Simulation summary

| compound | space group | functional | volume per atom [Å3/atom] |
|---|---|---|---|
| monoclinic NaTiHfTe4 (sodium titanium hafnium telluride) | Cm | SevenNet-0 (machine-learned potential) | 31 |